Calculated properties

CsRb2Au3Sb2 (R-3m) | OFR2 | strong-absorption onset (α = 10 μm⁻¹) 1.883 eV | reflectance R at λ = 589 nm 40.99 % | n at 589 nm 4.095 | imaginary part of the refractive index at 589 nm 1.341 | n at 193 nm 1.151 | imaginary part of the refractive index at 193 nm 1.306
europium hexaboride (Pm3̄m, cubic) | PET-OMat-S (machine-learned potential) | aggregate compressional wave velocity V_P 7.243 km s⁻¹ | polycrystalline transverse sound velocity 4.166 km s⁻¹ | elastic-constant Debye temperature T_D 633.4 K; vs observed: Debye temperature 735 K
NbMo2Se2Te4 (P3m1) | LDA | V/N 23.3 A^3/atom
YIrIn (C2/m, monoclinic), at the lattice parameters of YCoIn | PET-OMat-S (machine-learned potential) | K_0 127 GPa
selenium disulphide (P6₃/mmc, hexagonal) | rev-vdW-DF2 | formation energy per atom 0.40 eV per atom
Pt₃Ag₇ (Amm2, orthorhombic) | EAM (force field) | G_H 43.00 GPa | VRH Young's modulus 116.3 GPa | Poisson's ratio ν_H in the Hill approximation 0.353 | aggregate compressional wave velocity V_P 3.678 km s⁻¹ | polycrystalline transverse sound velocity 1.755 km s⁻¹ | elastic-constant Debye temperature T_D 233.5 K
HSbSe₂ (C2/m, monoclinic) | rev-vdW-DF2 | imaginary part of the refractive index at 193 nm 1.425
Pb₅SnSe₃S₃ (P4/mmm, tetragonal) | PBEsol | K_0 57 GPa
diiron silicide (P3̄m1, trigonal), +0.8% uniaxial deformation along [0001] | OFR2 | net spin moment 0.67 Bohr magnetons per atom
Ta₂SnS₄Se₂ (P3m1, trigonal), -1.2% isotropic strain within the (0001) plane | r²SCAN+D3(BJ) | density of electronic states g(E) within roughly 0.2 eV on either side of the Fermi level 0.656 states/eV per atom | strain energy 4.521 meV atom⁻¹ | average in-plane normal stress (+ tensile, − compressive) -2.524 GPa
CoPtBr₆ (C2/m, monoclinic), FM | LDA | maximum site-projected spin moment 2.287 μ_B
Ge3Si (Pmma) | HSE06 | computed bandgap energy 0.97 eV